Calculated properties

Ga2Te3 (Imm2) by G0W0 with spin-orbit coupling → theoretical VBM–CBM gap 1.24 eV; vs observed: Ga2Te3 (defect zincblende, F-43m): band gap = 1.35 eV
LaCd6 (#139), ISPIN = 1 by r2SCAN → theoretical VBM–CBM gap 0.00 eV
Cr3B4 (Immm), no spin by r2SCAN → theoretical VBM–CBM gap 0.00 eV; vs observed: Cr3B4 (Immm): band gap = 0 eV (metallic, no gap)
InAsTe3 (#160) by DD-r2SCANH with spin-orbit coupling → theoretical VBM–CBM gap 0.79 eV
SrGa2As2 (P2/m) by DD-RSH-CAM with spin-orbit coupling → theoretical VBM–CBM gap 0.91 eV
2H-WTe2 by HSE06 → theoretical VBM–CBM gap 1.27 eV; vs observed: WTe2 (1T', 6-layer polytype): band gap = 0.06 eV (quantum spin Hall monolayer on bilayer graphene/6H-SiC, ARPES)
Sc2Se3 (#70) by DD-r2SCANH with spin-orbit coupling → theoretical VBM–CBM gap 1.39 eV; vs observed: band gap = 2.13 eV
ScNi2Si2 (I4/mmm) by r2SCAN → theoretical VBM–CBM gap 0.00 eV